[r2SCAN ΔSCF on r2SCAN+rVV10 geometries] (111) facet of Y2O3 in the bixbyite structure, hydroxylated to 3.1 bridging OH per nm², surface Y atom (bonded to 5 O; 1.4 Å below the adsorbate-free surface's top heavy atom) beside the adsorbed product of the step O-H* + HfCl4 → O-HfCl3* + HCl, adsorbed at an areal density of 0.52/nm² (remark: its lab check passed, but had no case like this; its calibration, in a metal, may not carry over; the product may have lower forms; less sure for a transition metal in a compound): Y 3d5/2 XPS binding energy referred to the vacuum level of the surface before adsorption and calibrated to a single measured peak = 160.28 eV